According to GGA-PBEsol, Ni in hcp Ru at the symmetric tilt grain boundary with boundary plane (112̄2) and rotation axis [11̄00] (one solute atom per 0.95 nm²) (remark: the same calculation in r2SCAN missed its lab check) has a segregation energy at the preferred site with respect to the substitutional position in bulk Ru (negative = exothermic) of -0.18 eV.